formula, symmetry, method, remark, top optical phonon [cm-1]
GeNaSb, P6_3mc, PBEsol, without LO-TO splitting, 219
Au3Cu7, C2/m, EAM (force field), without LO-TO splitting, 229
Sc5SbSe4, Immm, PBEsol, without LO-TO splitting, 299
ordered TlBr0.8I0.2, I4/mmm, PET-MAD-S 1.6 (machine-learned potential), without LO-TO splitting, 103
MgSc5Ir4, P4/mmm, PET-MAD-S 1.6 (machine-learned potential), without LO-TO splitting, 337
Mn3Sb2, R-3m, SevenNet-l3i5 (machine-learned potential), without LO-TO splitting, 344
Au3Ca2Zn6, P-62m, PBEsol, without LO-TO splitting, 216
AuCuGe2La, I-4m2, PBEsol, without LO-TO splitting, 246
BiGdO4, P2_1/c, r²SCAN, without LO-TO splitting, 660
ordered Ga0.5Al0.5Sb, I-42d, PET-OMAD-S+D3(BJ) (machine-learned potential), without LO-TO splitting, 329
ordered Ga0.5Al0.5P0.25Sb0.75, Cm, PET-MAD-S 1.6 (machine-learned potential), without LO-TO splitting, 355
CTiV, I-42d, MACE-MPA-0 (machine-learned potential), without LO-TO splitting, 645
In4MgPt, I4/mcm, PBEsol, without LO-TO splitting, 283
Fe4Ti3V, P4/mmm, MACE-MPA-0 (machine-learned potential), without LO-TO splitting, 344
CaGa2In2, I4/mmm, PBEsol, without LO-TO splitting, 248
Hf2Zr2TiN5, I4mm, PET-OMat-S (machine-learned potential), without LO-TO splitting, 602